First-principles data

Q: What does PBEsol on HSE06 geometries give for a lanthanum dopant on an aluminum site adjacent to the oxygen self-interstitial in alpha-Al2O3 (charge -1, spin 1/2, about C1 symmetry, nucleus: Al with 6 O at 1.80 to 2.05 Å, 2.41 Å from the atom with the most spin) (remark: this charge is never the stable one)?
A: The quadrupole coupling constant C_Q(²⁷Al) is -6.51 MHz and the integrated spin magnetization in the atom's Voronoi volume is -0.004 electrons.

Task: estimate the PBEsol on HSE06 geometries result for a hafnium dopant on an aluminum site adjacent to a missing nitrogen atom in 2H-AlN (charge -1, spin 1/2, about C1 symmetry, nucleus: Al with 3 N at 1.93 to 1.95 Å, 2.83 Å from the atom with the most spin).
Answer: quadrupole coupling constant C_Q(²⁷Al) -4.78 MHz and integrated spin magnetization in the atom's Voronoi volume 0.155 electrons

Q: What does PBEsol on HSE06 geometries give for an aluminum dopant on a silicon site adjacent to a fluorine dopant on an oxygen site in zircon-type HfSiO4 (charge -1, spin 1/2, about Cs symmetry, nucleus: Al with 3 O at 1.70 Å and 1 F at 1.74 Å, part of the defect, 3.84 Å from the atom with the most spin) (remark: this charge is never the stable one)?
A: The quadrupole coupling constant C_Q(²⁷Al) is 15.0 MHz and the integrated spin magnetization in the atom's Voronoi volume is 0.001 electrons.

Q: What does hybrid DFT (HSE06) give for an aluminum dopant on a zirconium site adjacent to a nitrogen dopant on an oxygen site in monoclinic ZrO2 [P21/c] (charge +3, spin 1/2, on the O site with 3 Zr at a mean 2.09 Å, about C1 symmetry, nucleus: Al with 4 O at 1.81 to 1.89 Å and 1 N at 1.92 Å, part of the defect, 1.92 Å from the atom with the most spin)?
A: The quadrupole coupling constant C_Q(²⁷Al) is 11.1 MHz, the η_Q is 0.73, the integrated spin magnetization in the atom's Voronoi volume is 0.011 electrons, the integrated s spin density inside the atomic PAW sphere is 0.002 electrons, the local p-channel spin population (PAW-sphere projection) is 0.004 electrons and the d contribution to the site's PAW-sphere spin magnetisation is 0.004 electrons.

Q: What does hybrid DFT (HSE06) give for an aluminum dopant on a silicon site adjacent to a tin dopant on a silicon site in α-quartz SiO2 (charge +1, spin 1, about C1 symmetry, nucleus: Al with 4 O at 1.67 to 1.81 Å, part of the defect, 1.81 Å from the atom with the most spin) (remark: HSE06, which gave the structure, may spread the hole too far)?
A: The quadrupole coupling constant C_Q(²⁷Al) is -15.8 MHz, the η_Q is 0.42, the integrated spin magnetization in the atom's Voronoi volume is -0.019 electrons, the integrated s spin density inside the atomic PAW sphere is -0.007 electrons, the local p-channel spin population (PAW-sphere projection) is -0.014 electrons and the d contribution to the site's PAW-sphere spin magnetisation is -0.003 electrons.

Task: estimate the DD-PBE0 on HSE06 geometries result for Al on Hf's site next to Sn on Hf's site in monoclinic HfO2 [P21/c] (charge 0, spin 1/2, about C1 symmetry, nucleus: Al with 6 O at 1.85 to 2.11 Å, part of the defect, 2.11 Å from the atom with the most spin) (remark: a lower, rearranged state exists).
Answer: quadrupole coupling constant C_Q(²⁷Al) 6.40 MHz and integrated spin magnetization in the atom's Voronoi volume -0.007 electrons

Q: What does r2SCAN on HSE06 geometries give for Al on Hf's site next to C on O's site in HfZrO4 [Pc] (polar orthorhombic phase, Hf and Zr in alternate (001) planes, charge 0, spin 1/2, on the O site with 2 Hf and 1 Zr at a mean 2.11 Å, about C1 symmetry, nucleus: Al with 3 O at 1.77 to 1.85 Å and 1 C at 1.93 Å, part of the defect, 1.93 Å from the atom with the most spin)?
A: The quadrupole coupling constant C_Q(²⁷Al) is -18.6 MHz and the integrated spin magnetization in the atom's Voronoi volume is 0.009 electrons.

Task: estimate the PBEsol on HSE06 geometries result for an aluminum dopant on a silicon site adjacent to an aluminum dopant on a silicon site in sinoite (Si2N2O) (charge -1, spin 1/2, about C1 symmetry, nucleus: Al with 1 O at 1.70 Å and 3 N at 1.81 to 1.88 Å, part of the defect, 1.88 Å from the atom with the most spin).
Answer: quadrupole coupling constant C_Q(²⁷Al) 7.82 MHz and integrated spin magnetization in the atom's Voronoi volume 0.000 electrons

Q: What does PBEsol on HSE06 geometries give for substitutional aluminum adjacent to substitutional boron in cubic diamond (C) (charge +1, spin 1/2, about Cs symmetry, nucleus: Al with 3 C at 1.80 to 1.84 Å and 1 B at 1.92 Å, part of the defect, 1.84 Å from the atom with the most spin) (remark: probably depends on the cell's size; the sign means little, as η is near 1)?
A: The quadrupole coupling constant C_Q(²⁷Al) is 23.5 MHz.

Q: What does PBEsol on HSE06 geometries give for an aluminum dopant on a lanthanum site adjacent to a germanium dopant on a lanthanum site in hexagonal La2O3 (charge 0, spin 1/2, about C1 symmetry, nucleus: Al with 4 O at 1.77 to 1.86 Å, part of the defect, 3.21 Å from the atom with the most spin) (remark: this charge is never the stable one)?
A: The quadrupole coupling constant C_Q(²⁷Al) is 10.5 MHz and the integrated spin magnetization in the atom's Voronoi volume is 0.005 electrons.